{"formula": "YCu3Sb3", "sg": "No. 129", "xc": "r2SCAN+rVV10", "enthalpy of formation [eV/atom]": -0.38}
{"formula": "CaHfSe3", "sg": "No. 62", "xc": "r2SCANh", "enthalpy of formation [eV/atom]": -1.84}
{"formula": "Ga2SiN3", "sg": "No. 31", "xc": "r2SCAN meta-GGA", "enthalpy of formation [eV/atom]": -0.74}
{"formula": "Sr2YBiSe5", "sg": "C2", "xc": "r2SCAN meta-GGA", "enthalpy of formation [eV/atom]": -1.73}
{"formula": "Cs2CoO3", "sg": "No. 63", "xc": "r2SCAN meta-GGA", "enthalpy of formation [eV/atom]": -1.45}
{"formula": "PdRu2O4", "sg": "No. 2", "xc": "r2SCAN+U", "enthalpy of formation [eV/atom]": -0.67}
{"formula": "Ti2MnFeRuCu", "sg": "No. 129", "xc": "r2SCAN meta-GGA", "enthalpy of formation [eV/atom]": -0.31}
{"formula": "PtSnO4(CO2)", "sg": "No. 31", "case": "without spin polarization", "xc": "r2SCAN+rVV10", "enthalpy of formation [eV/atom]": -1.26}
{"formula": "ScNi4Si3", "sg": "No. 8", "xc": "r2SCAN meta-GGA", "enthalpy of formation [eV/atom]": -0.66}
{"formula": "Zr16N15", "sg": "Im-3m", "xc": "r2SCAN meta-GGA", "enthalpy of formation [eV/atom]": -1.89}
{"formula": "B6P", "sg": "No. 64", "xc": "r2SCAN meta-GGA", "enthalpy of formation [eV/atom]": -0.33, "observed": "B6P (R-3m): formation enthalpy = -129.7 kJ/mol (298 K, from white phosphorus; uncertainty up to 25 kcal/mol; assumed Debye temperature used, vapour equilibrium)"}
{"formula": "Pt2Au2ZrO5", "sg": "No. 11", "xc": "r2SCAN meta-GGA", "enthalpy of formation [eV/atom]": -1.32}
{"formula": "LaMnRhO4", "sg": "P-1", "xc": "r2SCAN+U", "enthalpy of formation [eV/atom]": -2.32}
{"formula": "AuSnF3", "sg": "No. 2", "xc": "r2SCAN+rVV10", "enthalpy of formation [eV/atom]": -2.07}
{"formula": "PdCuC", "sg": "No. 2", "xc": "r2SCAN meta-GGA", "enthalpy of formation [eV/atom]": 0.01}
{"formula": "Sr11Ru10O33", "sg": "No. 2", "xc": "r2SCAN meta-GGA", "enthalpy of formation [eV/atom]": -2.05}
{"formula": "AgGeSb2", "sg": "Pm", "case": "no spin", "xc": "r2SCAN+rVV10", "enthalpy of formation [eV/atom]": 0.06}
{"formula": "IrSe2", "sg": "P-1", "case": "no spin", "xc": "r2SCAN+rVV10", "enthalpy of formation [eV/atom]": -0.35}
{"formula": "Be3Bi2P4", "sg": "No. 15", "xc": "r2SCAN+rVV10", "enthalpy of formation [eV/atom]": -0.22}
{"formula": "Ba3Sn3Bi4", "sg": "No. 6", "xc": "r2SCAN meta-GGA", "enthalpy of formation [eV/atom]": -0.67}
{"formula": "MnGeTeO6", "sg": "No. 149", "xc": "r2SCAN+U+rVV10", "enthalpy of formation [eV/atom]": -1.66}
{"formula": "PtHfIrO6", "sg": "No. 149", "xc": "r2SCAN meta-GGA", "enthalpy of formation [eV/atom]": -1.60}
{"formula": "PbTiO4", "sg": "Pc", "xc": "r2SCAN+rVV10", "enthalpy of formation [eV/atom]": -2.20}
{"formula": "ZnNbF6", "sg": "No. 62", "xc": "r2SCAN meta-GGA", "enthalpy of formation [eV/atom]": -2.98}